Calculated properties

Crystal, System, Functional, Remark, "ε(+1/0) − E_VBM, a-La2O3 [eV]"
an O vacancy near the interface of amorphous La2O3 on amorphous SiO2, "0.1 Å into the amorphous SiO2 from interface 2, at a site bonded to 2 La + 1 Si", TASK, one site in one model; a metastable level in HSE06; not converged with the cell's size; the same calculation in HSE06 missed its lab check, 2.29